Calculations on Fe2Ga2S5 (#164) with rVV10 (remark: not the ground state) yield a formation energy of -0.5 eV atom⁻¹.
With HSE06+D3, we obtain for BBrH5N (#36) (with the lattice vectors of BNH5Cl) an onset energy of strong light absorption (abs. coeff. 10/μm) of 7.298 eV, a 589 nm reflectivity of 6.607 %, a real part of the complex refractive index at 589 nm of 1.692, an imaginary part of the refractive index at 589 nm of 0.000, a real part of the complex refractive index at 193 nm of 1.988 and an imaginary part of the refractive index at 193 nm of 0.000.
Calculations on C12H12CrO6 (#146) (pressure: 1 GPa) with HSE06+D3(BJ) (remark: without LO-TO splitting) yield a highest phonon wavenumber at q = 0 (without LO–TO splitting) of 3375 cm⁻¹.
Calculations on Nb2Ta6Ti (#164) with RPA@r²SCAN yield a formation energy of 0.0 eV atom⁻¹.